Calculated properties

monoclinic CuZnV2O6 (copper zinc vanadium oxide) (#5) | r2SCAN+U | mass density: 5.05 g/cc | energy relative to the most stable decomposition products: 37 meV/atom
Ti5Cu8Zn3 (Pm-3m) | r²SCAN | largest atom-resolved magnetic moment: 1.02 μB | magnetisation μ0M: 0.18 T | magnitude of the spin polarization at the Fermi level: 8 % | energy gain of the FM state over the most stable alternative spin configuration: 44 meV per magnetic atom
alpha-As2Te3 | G0W0 with spin-orbit coupling | computed electronic band gap: 0.6 eV [experiment: band gap = 1.0 eV (monoclinic, 0 K)]
cubic Cs2NaBiBr6 (cesium sodium bismuth bromide) (#225), (111)-oriented surface | r²SCAN | surface energy per unit area: 0.2 J/m2
orthorhombic Bi2O2(SO3) (#62) | r2SCAN+rVV10 | mass density: 7.90 g/cc | energy relative to the most stable decomposition products: 103 meV/atom | cohesive energy: 4.18 eV atom⁻¹
BaMnCrO6 (P-1) | r2SCAN+U | volume per atom: 14 Å³/atom
trigonal Zr(CO3)2 (#159) | r2SCAN+rVV10 | formation energy from the elements: -2.2 eV atom⁻¹
Ba3In4O9 (R32) | r²SCAN | rigidity modulus: 48 GPa | modulus of elasticity: 127 GPa
monoclinic Cr6C (chromium carbide) (#12) | r²SCAN | largest atom-resolved magnetic moment: 2.42 μB | magnetisation μ0M: 0.00 T | magnitude of the spin polarization at the Fermi level: 0.00 %
rhombohedral GeTaN3 (#166) | r²SCAN | volume per atom: 13 Å³/atom
trigonal CsCr3O8 (cesium chromium oxide) (#164) | r2SCAN+U | mass density: 3.38 g/cc
rhombohedral Mg4Sc3Ti5S16 (magnesium scandium titanium sulfide) (#166) | r²SCAN | formation energy from the elements: -1.8 eV atom⁻¹